Calculated properties

Q: What does PBEsol on r2SCAN geometries give for one impact of a neutral 15 eV Ar atom on Si(100)-(2×1), with one Cl on each dimer atom (incident along the normal, aimed at a point 0.1 Å from the highest Si atom, on a line that passes 0.75 Å from Cl 1.9 Å above the top and 0.10 Å from Si at the top, slab at 0 K, at the moment of the greatest force on the projectile) (remark: not checked against measurements; one trajectory, not a mean)?
A: The potential energy referenced to the undisturbed surface and a distant projectile is 6.40 eV.

Q: What does ωB97M-V//PBE0-D3(BJ) give for the gas-phase reaction Al(CH3CH(CH3)O)(N(CH3)2)2 → Al(CH3CH(CH3)O)(N(CH3)2) + N(CH3)2 (remark: not checked against measurements)?
A: The reaction enthalpy Δ$_r$H at T = 298 K is 390.7 kJ/mol.